Calculated properties

Q: What does r2SCAN+U, with independent particles give for KVO2(SO4) (P21/c, #14) (gap: own, wavelength: 201, period: 104, width: 31, height: 156)?
A: The n (film, λ = 201 nm) is 1.70 and the extinction coefficient k of the film at 201 nm is 0.68.